Calculated properties

We ran r2SCAN+rVV10 on polar orthorhombic (Pca21) ZrO₂ with Sc on 6.25% of the cation sites and compensating vacancies on 1.56% of the O sites (film constrained in plane to the (001) net of the polar phase, biaxially strained by -2%, own lowest-energy orientation, alloy modeled by one Zr₃₀Sc₂O₆₃ SQS) and found that its effective coordination number of Sc is 6.2, its d_mean(Sc), bond length is 2.136 Å, its effective coordination number of Zr is 6.7, its d_mean(Zr), bond length is 2.140 Å, its effective coordination number of O is 3.4 and its d_mean(O), bond length is 2.139 Å.
When polar orthorhombic (Pca21) Hf₀.₅Zr₀.₅O₂ with Sc on 6.25% of the cation sites and compensating vacancies on 1.56% of the O sites (film constrained in plane to the (001) net of the polar phase, biaxially strained by -2%, own lowest-energy orientation, alloy modeled by one Hf₁₅Zr₁₅Sc₂O₆₃ SQS) is calculated with r2SCAN+rVV10, the effective coordination number of Sc is 6.2, the d_mean(Sc), bond length is 2.134 Å, the effective coordination number of Hf is 6.7, the d_mean(Hf), bond length is 2.127 Å, the effective coordination number of Zr is 6.6 and the d_mean(Zr), bond length is 2.139 Å.
We ran r2SCAN+rVV10 on polar orthorhombic (Pca21) HfO₂ with Sc on 6.25% of the cation sites and compensating vacancies on 1.56% of the O sites ((001) film, biaxial strain ε = -3%, one quasi-random cation arrangement in a Hf₃₀Sc₂O₆₃ cell) and found that its effective coordination number of Sc is 6.2, its d_mean(Sc), bond length is 2.107 Å, its effective coordination number of Hf is 6.7, its d_mean(Hf), bond length is 2.104 Å, its effective coordination number of O is 3.4 and its d_mean(O), bond length is 2.102 Å.